First-principles data

| Crystal | Case | Theory | Remark | Change in the electrostatic potential step (top vacuum minus bottom vacuum) [mV] | Switchable P_2D (half the absolute change in vertical dipole per area) [pC/m] | Sliding barrier out of AbC BaC stacking [meV per unit cell] | Areal energy barrier to sliding, leaving the AbC BaC stacking configuration [meV/Å²] | Sliding barrier out of AbC AcB stacking [meV per unit cell] | Maximum restoring shear stress for interlayer sliding away from AbC BaC stacking [MPa] |
|---|---|---|---|---|---|---|---|---|---|
| SnSSe (Se-Sn-S from the bottom) on PtSe2 bilayer sliding from AbC AcB to AbC BaC stacking | sites labeled bottom to top, uppercase for anions and lowercase for cations, strained to the same lattice parameter | LDA | not checked against measurements; rough, as the gap is nearly or fully closed | -290.7 | 1.287 | 20.83 | 1.770 | 19.50 | 357 |